Relaxed structures from a DFT study of these cases:
- the reaction Sn* + Hdmae(g) → Sn(dmae)* + H* (on O) (dmae = 2-dimethylaminoethoxide) at a top Sn atom (originally bonded to 5 O) on bare rutile SnO2(110)
- a top Sn atom (originally bonded to 5 O) carrying 1 dmae (the surface has 1 H on its O atoms; dmae = 2-dimethylaminoethoxide) on bare rutile SnO2(110)

They can include metastable forms and reference structures, such as a clean host or a free molecule. Learned potentials proposed many of the starting structures, and made any amorphous part.

A slab (C4H11NO97Sn48), relaxed in r2SCAN+rVV10 with the first 72 atoms held:
161
Lattice="11.7086 0 0 4.0184 10.9974 0 0 0 32.5" pbc="T T F"
O 7.163 0.916 6
O 9.784 2.749 6
O 12.405 4.582 6
O 3.318 6.415 6
O 5.939 8.248 6
O 8.56 10.081 6
Sn 5.852 0 7.164
Sn 8.473 1.833 7.164
Sn 11.095 3.666 7.164
Sn 13.716 5.498 7.164
Sn 4.628 7.331 7.164
Sn 7.25 9.164 7.164
O 9.682 0.104 7.285
O 4.644 1.728 7.286
O 12.303 1.937 7.285
O 7.265 3.561 7.286
O 3.216 3.77 7.285
O 9.886 5.394 7.286
O 5.837 5.603 7.285
O 12.507 7.226 7.286
O 8.458 7.436 7.285
O 3.42 9.059 7.286
O 11.079 9.269 7.285
O 6.041 10.892 7.286
Sn 11.706 0 7.57
Sn 2.619 1.833 7.57
Sn 5.24 3.666 7.57
Sn 7.861 5.498 7.57
Sn 10.482 7.331 7.57
Sn 13.104 9.164 7.57
O 7.163 0.916 8.616
O 9.784 2.749 8.616
O 12.405 4.582 8.616
O 3.318 6.415 8.616
O 5.939 8.248 8.616
O 8.56 10.08 8.616
O 11.706 0 9.556
O 2.619 1.833 9.556
O 5.24 3.666 9.556
O 7.861 5.499 9.556
O 10.482 7.332 9.556
O 13.103 9.165 9.556
Sn 7.163 0.916 10.634
Sn 9.784 2.749 10.634
Sn 12.405 4.582 10.634
Sn 3.317 6.415 10.634
Sn 5.939 8.248 10.634
Sn 8.56 10.081 10.634
O 9.226 0.756 10.745
O 5.099 1.077 10.744
O 11.847 2.589 10.745
O 7.72 2.91 10.744
O 2.76 4.421 10.745
O 10.341 4.743 10.744
O 5.381 6.254 10.745
O 12.962 6.576 10.744
O 8.002 8.087 10.745
O 3.875 8.409 10.744
O 10.623 9.92 10.745
O 6.496 10.242 10.744
Sn 1.308 0.916 10.898
Sn 3.929 2.749 10.898
Sn 6.551 4.582 10.898
Sn 9.172 6.415 10.898
Sn 11.793 8.248 10.898
Sn 14.414 10.081 10.898
O 11.706 0 12.166
O 2.619 1.833 12.166
O 5.24 3.666 12.166
O 7.861 5.498 12.166
O 10.482 7.331 12.166
O 13.104 9.164 12.166
O 7.164 0.909 12.712
O 9.822 2.746 12.717
O 5.92 8.224 12.723
O 8.564 10.075 12.711
O 12.445 4.579 12.758
O 3.31 6.379 12.758
Sn 8.486 1.833 13.96
Sn 11.125 3.679 14.027
Sn 4.604 7.307 14.036
Sn 7.243 9.15 13.958
Sn 9.875 10.989 13.981
O 9.643 0.155 14.143
O 4.683 1.661 14.129
O 7.314 3.501 14.092
O 9.929 5.341 14.124
Sn 2.018 5.498 14.118
O 8.419 7.488 14.144
O 3.455 9 14.109
O 11.04 9.322 14.148
O 6.085 10.834 14.123
Sn 2.626 1.819 14.239
O 12.278 1.979 14.187
Sn 5.258 3.658 14.22
O 3.191 3.802 14.21
Sn 7.874 5.489 14.241
O 5.809 5.65 14.165
O 12.54 7.173 14.15
Sn 10.486 7.323 14.246
Sn 13.109 9.152 14.241
Sn 4.017 10.981 14.22
O 7.151 0.93 15.318
O 9.751 2.761 15.3
O 5.94 8.283 15.317
O 8.544 10.084 15.313
O 12.381 4.594 15.418
O 3.324 6.458 15.439
O 5.362 3.574 16.224
O 4.035 10.889 16.229
O 2.68 1.72 16.291
O 7.908 5.461 16.259
O 10.465 7.332 16.267
O 13.113 9.148 16.254
Sn 7.162 0.905 17.298
Sn 9.787 2.734 17.277
Sn 5.948 8.251 17.288
Sn 8.567 10.06 17.288
O 11.8 2.549 17.37
O 2.804 4.429 17.365
O 9.193 0.795 17.528
Sn 12.426 4.547 17.485
O 5.415 6.301 17.472
Sn 3.356 6.385 17.543
Sn 1.249 0.869 17.602
Sn 3.979 2.773 17.566
O 7.761 2.827 17.648
O 10.353 4.642 17.596
O 13.024 6.522 17.634
O 7.968 8.135 17.596
O 10.579 9.969 17.557
O 5.113 1.009 17.66
Sn 6.589 4.578 17.669
Sn 9.192 6.382 17.723
Sn 11.799 8.217 17.668
O 3.958 8.37 17.669
Sn 14.401 10.062 17.686
O 6.553 10.206 17.661
O 5.217 3.676 18.826
O 13.015 9.258 18.847
O 11.692 0.014 18.859
O 2.533 1.943 18.884
O 7.843 5.508 18.891
O 10.501 7.319 18.882
H 1.987 2.683 19.28
O 12.671 4.06 19.431
N 3.487 6.35 19.952
H 5.446 7.171 19.971
H 5.375 5.391 20.091
H 13.588 7.726 20.247
H 3.477 8.446 20.215
H 3.359 4.275 20.253
H 12.532 5.959 20.251
C 13.031 5 20.424
C 4.907 6.322 20.39
C 2.908 7.581 20.546
C 2.833 5.166 20.6
H 12.642 4.613 21.372
H 4.935 6.412 21.48
H 2.98 7.501 21.636
H 3.047 5.272 21.671

A slab (C4H11NO97Sn48), relaxed in r2SCAN+rVV10 with the first 72 atoms held:
161
Lattice="11.7086 0 0 4.0184 10.9974 0 0 0 32.5" pbc="T T F"
O 7.163 0.916 6
O 9.784 2.749 6
O 12.405 4.582 6
O 3.318 6.415 6
O 5.939 8.248 6
O 8.56 10.081 6
Sn 5.852 0 7.164
Sn 8.473 1.833 7.164
Sn 11.095 3.666 7.164
Sn 13.716 5.498 7.164
Sn 4.628 7.331 7.164
Sn 7.25 9.164 7.164
O 9.682 0.104 7.285
O 4.644 1.728 7.286
O 12.303 1.937 7.285
O 7.265 3.561 7.286
O 3.216 3.77 7.285
O 9.886 5.394 7.286
O 5.837 5.603 7.285
O 12.507 7.226 7.286
O 8.458 7.436 7.285
O 3.42 9.059 7.286
O 11.079 9.269 7.285
O 6.041 10.892 7.286
Sn 11.706 0 7.57
Sn 2.619 1.833 7.57
Sn 5.24 3.666 7.57
Sn 7.861 5.498 7.57
Sn 10.482 7.331 7.57
Sn 13.104 9.164 7.57
O 7.163 0.916 8.616
O 9.784 2.749 8.616
O 12.405 4.582 8.616
O 3.318 6.415 8.616
O 5.939 8.248 8.616
O 8.56 10.08 8.616
O 11.706 0 9.556
O 2.619 1.833 9.556
O 5.24 3.666 9.556
O 7.861 5.499 9.556
O 10.482 7.332 9.556
O 13.103 9.165 9.556
Sn 7.163 0.916 10.634
Sn 9.784 2.749 10.634
Sn 12.405 4.582 10.634
Sn 3.317 6.415 10.634
Sn 5.939 8.248 10.634
Sn 8.56 10.081 10.634
O 9.226 0.756 10.745
O 5.099 1.077 10.744
O 11.847 2.589 10.745
O 7.72 2.91 10.744
O 2.76 4.421 10.745
O 10.341 4.743 10.744
O 5.381 6.254 10.745
O 12.962 6.576 10.744
O 8.002 8.087 10.745
O 3.875 8.409 10.744
O 10.623 9.92 10.745
O 6.496 10.242 10.744
Sn 1.308 0.916 10.898
Sn 3.929 2.749 10.898
Sn 6.551 4.582 10.898
Sn 9.172 6.415 10.898
Sn 11.793 8.248 10.898
Sn 14.414 10.081 10.898
O 11.706 0 12.166
O 2.619 1.833 12.166
O 5.24 3.666 12.166
O 7.861 5.498 12.166
O 10.482 7.331 12.166
O 13.104 9.164 12.166
O 7.172 0.954 12.717
O 3.288 6.406 12.722
O 5.934 8.254 12.711
O 8.553 10.086 12.712
O 9.794 2.788 12.758
O 12.368 4.588 12.758
Sn 5.857 0.013 13.96
Sn 8.495 1.857 14.026
Sn 13.683 5.485 14.036
Sn 4.613 7.331 13.957
Sn 7.242 9.172 13.981
O 9.646 0.164 14.124
O 4.677 1.675 14.144
O 12.263 1.988 14.149
Sn 11.097 3.676 14.118
O 3.171 3.825 14.108
O 5.796 5.665 14.122
O 8.408 7.497 14.128
O 3.455 9.006 14.145
O 11.04 9.336 14.091
O 6.077 10.838 14.149
Sn 11.699 0.006 14.246
Sn 2.609 1.843 14.241
O 7.294 3.524 14.187
Sn 5.224 3.672 14.22
O 9.907 5.361 14.21
Sn 7.85 5.51 14.24
O 12.541 7.185 14.166
Sn 10.481 7.351 14.22
Sn 13.099 9.18 14.241
O 7.162 0.882 15.3
O 3.351 6.404 15.317
O 5.936 8.232 15.313
O 8.568 10.066 15.318
O 9.786 2.723 15.418
O 12.447 4.574 15.439
O 5.144 3.722 16.229
O 10.437 7.478 16.224
O 2.607 1.848 16.254
O 7.775 5.595 16.291
O 13.083 9.222 16.259
O 15.719 10.982 16.266
Sn 7.149 0.925 17.278
Sn 3.324 6.423 17.287
Sn 5.922 8.262 17.288
Sn 8.549 10.085 17.298
O 7.666 2.879 17.37
O 10.363 4.783 17.364
O 5.124 1.033 17.528
Sn 9.758 2.782 17.485
Sn 12.389 4.63 17.544
O 13.017 6.592 17.471
O 9.136 0.802 17.595
O 11.818 2.666 17.634
Sn 6.486 4.544 17.603
Sn 9.211 6.454 17.566
O 3.907 8.36 17.595
O 10.559 9.988 17.648
O 6.526 10.184 17.557
Sn 1.281 0.933 17.668
Sn 3.907 2.744 17.686
O 2.752 4.513 17.669
O 5.367 6.32 17.661
O 7.944 8.124 17.66
Sn 11.801 8.286 17.668
Sn 14.389 10.112 17.723
O 2.676 1.718 18.847
O 10.484 7.307 18.826
O 11.701 0.022 18.882
O 5.248 3.648 18.859
O 7.934 5.381 18.884
O 13.106 9.145 18.891
H 8.442 4.614 19.281
O 9.386 3.178 19.431
N 12.402 4.765 19.951
H 13.842 6.327 19.97
H 12.145 6.866 20.091
H 11.123 2.395 20.249
H 1.437 2.783 20.247
H 2.66 4.039 20.212
H 10.41 5.355 20.255
C 10.393 3.193 20.424
C 12.861 6.11 20.39
C 1.653 3.801 20.545
C 11.067 4.555 20.601
H 9.896 2.959 21.371
H 12.955 6.104 21.48
H 1.605 3.896 21.635
H 11.241 4.718 21.672

A slab (C4H11NO97Sn48), relaxed in r2SCAN+rVV10 with the first 72 atoms held:
161
Lattice="11.7086 0 0 4.0184 10.9974 0 0 0 32.5" pbc="T T F"
O 7.163 0.916 6
O 9.784 2.749 6
O 12.405 4.582 6
O 3.318 6.415 6
O 5.939 8.248 6
O 8.56 10.081 6
Sn 5.852 0 7.164
Sn 8.473 1.833 7.164
Sn 11.095 3.666 7.164
Sn 13.716 5.498 7.164
Sn 4.628 7.331 7.164
Sn 7.25 9.164 7.164
O 9.682 0.104 7.285
O 4.644 1.728 7.286
O 12.303 1.937 7.285
O 7.265 3.561 7.286
O 3.216 3.77 7.285
O 9.886 5.394 7.286
O 5.837 5.603 7.285
O 12.507 7.226 7.286
O 8.458 7.436 7.285
O 3.42 9.059 7.286
O 11.079 9.269 7.285
O 6.041 10.892 7.286
Sn 11.706 0 7.57
Sn 2.619 1.833 7.57
Sn 5.24 3.666 7.57
Sn 7.861 5.498 7.57
Sn 10.482 7.331 7.57
Sn 13.104 9.164 7.57
O 7.163 0.916 8.616
O 9.784 2.749 8.616
O 12.405 4.582 8.616
O 3.318 6.415 8.616
O 5.939 8.248 8.616
O 8.56 10.08 8.616
O 11.706 0 9.556
O 2.619 1.833 9.556
O 5.24 3.666 9.556
O 7.861 5.499 9.556
O 10.482 7.332 9.556
O 13.103 9.165 9.556
Sn 7.163 0.916 10.634
Sn 9.784 2.749 10.634
Sn 12.405 4.582 10.634
Sn 3.317 6.415 10.634
Sn 5.939 8.248 10.634
Sn 8.56 10.081 10.634
O 9.226 0.756 10.745
O 5.099 1.077 10.744
O 11.847 2.589 10.745
O 7.72 2.91 10.744
O 2.76 4.421 10.745
O 10.341 4.743 10.744
O 5.381 6.254 10.745
O 12.962 6.576 10.744
O 8.002 8.087 10.745
O 3.875 8.409 10.744
O 10.623 9.92 10.745
O 6.496 10.242 10.744
Sn 1.308 0.916 10.898
Sn 3.929 2.749 10.898
Sn 6.551 4.582 10.898
Sn 9.172 6.415 10.898
Sn 11.793 8.248 10.898
Sn 14.414 10.081 10.898
O 11.706 0 12.166
O 2.619 1.833 12.166
O 5.24 3.666 12.166
O 7.861 5.498 12.166
O 10.482 7.331 12.166
O 13.104 9.164 12.166
O 7.182 0.947 12.715
O 3.295 6.39 12.721
O 5.942 8.241 12.711
O 8.551 10.091 12.71
O 9.801 2.779 12.765
O 12.386 4.558 12.762
Sn 5.861 0.009 13.95
Sn 8.505 1.854 14.035
Sn 13.682 5.479 14.034
Sn 4.616 7.324 13.957
Sn 7.247 9.165 13.983
O 9.647 0.156 14.141
Sn 11.098 3.67 14.138
O 5.794 5.653 14.143
O 12.541 7.176 14.145
O 8.417 7.502 14.116
O 3.458 8.998 14.124
O 11.04 9.332 14.117
O 6.078 10.83 14.123
O 4.683 1.683 14.153
Sn 2.61 1.83 14.216
O 12.264 1.98 14.163
O 7.291 3.515 14.181
Sn 5.238 3.669 14.238
O 3.186 3.819 14.167
O 9.924 5.355 14.167
Sn 7.868 5.506 14.219
Sn 10.484 7.34 14.24
Sn 13.103 9.166 14.238
Sn 15.72 10.992 14.247
O 7.138 0.909 15.29
O 3.339 6.411 15.309
O 5.933 8.233 15.316
O 8.561 10.094 15.313
O 9.766 2.747 15.442
O 12.448 4.582 15.45
O 2.623 1.782 16.223
O 7.843 5.571 16.226
O 10.451 7.407 16.25
O 5.209 3.698 16.31
O 13.112 9.153 16.252
O 4.036 10.937 16.262
Sn 7.174 0.895 17.26
Sn 3.319 6.428 17.275
Sn 5.943 8.234 17.295
Sn 8.547 10.09 17.293
O 9.156 0.755 17.453
O 7.655 2.84 17.509
Sn 9.776 2.75 17.538
O 10.378 4.745 17.476
O 13.029 6.559 17.518
O 5.145 1.048 17.599
O 11.866 2.635 17.554
Sn 3.876 2.71 17.577
O 2.796 4.488 17.649
Sn 6.616 4.608 17.594
Sn 12.405 4.598 17.563
O 5.346 6.279 17.605
O 7.961 8.145 17.602
O 3.93 8.347 17.623
O 10.56 9.98 17.6
O 6.526 10.178 17.582
Sn 1.278 0.902 17.671
Sn 9.193 6.42 17.671
Sn 11.796 8.262 17.661
Sn 14.394 10.089 17.712
O 2.693 1.738 18.822
O 7.85 5.506 18.843
O 11.694 0.008 18.882
O 5.212 3.7 18.914
O 10.474 7.363 18.856
O 13.093 9.146 18.877
O 9.567 2.728 19.504
H 5.586 3.212 19.655
N 12.42 4.713 19.963
H 13.658 6.442 20.013
H 11.909 6.765 20.117
H 11.466 2.217 20.157
H 2.742 4.233 20.249
H 10.336 5.009 20.178
H 1.685 2.833 20.265
C 10.632 2.883 20.402
C 12.71 6.099 20.421
C 1.768 3.868 20.57
C 11.098 4.336 20.572
H 10.256 2.552 21.376
H 12.79 6.088 21.512
H 11.209 4.554 21.642
H 1.693 3.956 21.659

A slab (C4H11NO97Sn48), relaxed in r2SCAN+rVV10 with the first 72 atoms held:
161
Lattice="11.7086 0 0 4.0184 10.9974 0 0 0 32.5" pbc="T T F"
O 7.163 0.916 6
O 9.784 2.749 6
O 12.405 4.582 6
O 3.318 6.415 6
O 5.939 8.248 6
O 8.56 10.081 6
Sn 5.852 0 7.164
Sn 8.473 1.833 7.164
Sn 11.095 3.666 7.164
Sn 13.716 5.498 7.164
Sn 4.628 7.331 7.164
Sn 7.25 9.164 7.164
O 9.682 0.104 7.285
O 4.644 1.728 7.286
O 12.303 1.937 7.285
O 7.265 3.561 7.286
O 3.216 3.77 7.285
O 9.886 5.394 7.286
O 5.837 5.603 7.285
O 12.507 7.226 7.286
O 8.458 7.436 7.285
O 3.42 9.059 7.286
O 11.079 9.269 7.285
O 6.041 10.892 7.286
Sn 11.706 0 7.57
Sn 2.619 1.833 7.57
Sn 5.24 3.666 7.57
Sn 7.861 5.498 7.57
Sn 10.482 7.331 7.57
Sn 13.104 9.164 7.57
O 7.163 0.916 8.616
O 9.784 2.749 8.616
O 12.405 4.582 8.616
O 3.318 6.415 8.616
O 5.939 8.248 8.616
O 8.56 10.08 8.616
O 11.706 0 9.556
O 2.619 1.833 9.556
O 5.24 3.666 9.556
O 7.861 5.499 9.556
O 10.482 7.332 9.556
O 13.103 9.165 9.556
Sn 7.163 0.916 10.634
Sn 9.784 2.749 10.634
Sn 12.405 4.582 10.634
Sn 3.317 6.415 10.634
Sn 5.939 8.248 10.634
Sn 8.56 10.081 10.634
O 9.226 0.756 10.745
O 5.099 1.077 10.744
O 11.847 2.589 10.745
O 7.72 2.91 10.744
O 2.76 4.421 10.745
O 10.341 4.743 10.744
O 5.381 6.254 10.745
O 12.962 6.576 10.744
O 8.002 8.087 10.745
O 3.875 8.409 10.744
O 10.623 9.92 10.745
O 6.496 10.242 10.744
Sn 1.308 0.916 10.898
Sn 3.929 2.749 10.898
Sn 6.551 4.582 10.898
Sn 9.172 6.415 10.898
Sn 11.793 8.248 10.898
Sn 14.414 10.081 10.898
O 11.706 0 12.166
O 2.619 1.833 12.166
O 5.24 3.666 12.166
O 7.861 5.498 12.166
O 10.482 7.331 12.166
O 13.104 9.164 12.166
O 7.184 0.942 12.721
O 3.298 6.385 12.715
O 5.947 8.238 12.71
O 8.556 10.088 12.711
O 9.803 2.774 12.763
O 12.387 4.553 12.765
Sn 5.863 0.008 13.956
Sn 8.506 1.853 14.034
Sn 13.684 5.478 14.035
Sn 4.619 7.322 13.95
Sn 7.252 9.164 13.983
O 9.647 0.155 14.145
O 4.685 1.679 14.143
Sn 11.09 3.661 14.137
O 12.542 7.176 14.141
O 8.42 7.499 14.122
O 3.458 8.997 14.117
O 11.041 9.331 14.123
O 6.081 10.827 14.115
Sn 2.612 1.826 14.219
O 12.265 1.977 14.166
O 7.294 3.513 14.166
Sn 5.242 3.663 14.238
O 3.189 3.816 14.181
O 9.924 5.352 14.163
Sn 7.87 5.502 14.216
O 5.796 5.649 14.152
Sn 10.487 7.337 14.247
Sn 13.104 9.163 14.238
Sn 4.015 10.989 14.24
O 7.141 0.921 15.309
O 3.341 6.423 15.29
O 5.937 8.235 15.313
O 8.565 10.096 15.316
O 9.741 2.749 15.45
O 12.422 4.585 15.442
O 2.637 1.761 16.226
O 7.857 5.55 16.223
O 4.047 10.922 16.25
O 5.271 3.634 16.31
O 10.463 7.392 16.262
O 13.096 9.176 16.252
Sn 7.161 0.904 17.275
Sn 3.306 6.437 17.26
Sn 5.952 8.239 17.292
Sn 8.555 10.095 17.295
O 9.16 0.772 17.517
O 11.81 2.587 17.476
O 2.825 4.491 17.509
Sn 12.412 4.582 17.538
O 13.033 6.576 17.453
O 5.134 1.053 17.605
Sn 3.864 2.723 17.594
Sn 9.784 2.734 17.563
O 7.684 2.844 17.649
Sn 6.604 4.621 17.576
O 10.322 4.696 17.554
O 5.335 6.284 17.599
O 7.973 8.151 17.581
O 3.938 8.349 17.6
O 10.568 9.982 17.623
O 6.537 10.184 17.602
Sn 1.287 0.911 17.671
Sn 9.202 6.43 17.671
Sn 11.813 8.24 17.712
Sn 14.411 10.067 17.661
O 2.63 1.825 18.843
O 7.786 5.595 18.822
O 5.268 3.632 18.914
O 10.494 7.324 18.882
O 13.113 9.183 18.877
O 4.024 10.966 18.856
O 12.621 4.604 19.504
H 4.893 4.121 19.655
H 8.532 0.886 20.01
N 9.768 2.617 19.962
H 10.282 0.566 20.12
H 11.852 2.322 20.178
H 10.721 5.114 20.157
H 7.738 3.093 20.25
H 8.791 4.496 20.258
C 9.479 1.232 20.421
C 11.556 4.448 20.402
C 11.09 2.995 20.572
C 8.711 3.462 20.568
H 11.932 4.779 21.376
H 9.395 1.244 21.512
H 10.979 2.777 21.642
H 8.788 3.379 21.657
